{"formula": "trigonal Cs₂LiAlCl₆", "sg": "No. 164", "xc": "PET-OMat-S+D3(BJ) (machine-learned potential)", "elastic tensor component C44 [GPa]": 4.92, "Poisson's ratio (Hill)": 0.271}
{"formula": "orthorhombic Sc₂Cu₂Sn", "sg": "No. 65", "case": "(1 1 0) surface plane, 3.9 Å film", "xc": "HISS", "remark": "doubtful", "average DOS within approximately ±0.2 eV of the Fermi level [states/eV per atom]": 0.698}
{"formula": "Ta2NbNi3Al6", "sg": "Cm", "xc": "r²SCAN", "length of lattice vector a [angstrom]": 10.17, "lattice constant b [angstrom]": 2.872, "lattice parameter c [angstrom]": 12.69}
{"formula": "tetragonal Cs₂MgI₄", "sg": "No. 139", "case": "neutral V_Cs, 35-atom cell, from the pure elements", "xc": "BEEF-vdW", "remark": "doubtful: it includes the strain energy of another functional's geometry", "ΔEf [eV]": 4.21}
{"formula": "AgBO2", "sg": "I-42d", "case": "S substituting for O, 1 in 16", "xc": "HSE", "remark": "doubtful: it includes the strain energy of another functional's geometry", "substitution energy [eV]": 1.87}
{"formula": "ordered GaTe₀.₅S₀.₅", "case": "Cd_Ga (next to 1 Ga, 1 S and 2 Te) in a sheet, 1 in 16", "xc": "r²SCAN", "length of lattice vector a [angstrom]": 3.789, "lattice constant b [angstrom]": 6.708, "z_max − z_min of the atomic positions [angstrom]": 5.493, "average distance from the dopant site to its 4 nearest neighbors [angstrom]": 2.702, "relative change in area per atom [%]": -0.820}
{"formula": "rhombohedral Co₃AsO₈", "sg": "No. 166", "case": "neutral V_As, 48-atom cell", "xc": "r²SCAN", "average nearest-neighbor outward relaxation at the defect site [angstrom]": 0.161, "largest displacement of a host atom [angstrom]": 0.203}
{"formula": "rhombohedral Ba₂RhNi", "sg": "No. 160", "case": "(11-20) surface plane, 8.5 Å film", "xc": "BEEF-vdW", "magnetization M [μ_B/atom]": 0.17}
{"formula": "orthorhombic Cu₂HgGeTe₂S₂", "sg": "No. 42", "xc": "optB88-vdW", "formation energy per atom [eV atom⁻¹]": -0.20}
{"formula": "cubic WRu₂Al", "sg": "No. 225", "xc": "r²SCAN", "average DOS within approximately ±0.2 eV of the Fermi level [states/eV per atom]": 1.206, "avg. Fermi velocity vF [10⁵ m/s]": 2.355}
{"formula": "trigonal Ta₂NbWS₈", "sg": "No. 156", "case": "Se_S (site 4 of 8), 1 in 32", "xc": "HSE", "remark": "doubtful: the cells may differ in a second way, such as a distortion that only some of them made, so their differences needn't come from the stated change", "average DOS within approximately ±0.4 eV of the Fermi level [states/eV per atom]": 0.376}
{"formula": "monoclinic Sc₃Ir₂Ga₄", "sg": "No. 12", "case": "(1 0 0) surface plane, 8.5 Å film", "xc": "HSE", "average DOS within approximately ±0.2 eV of the Fermi level [states/eV per atom]": 0.544}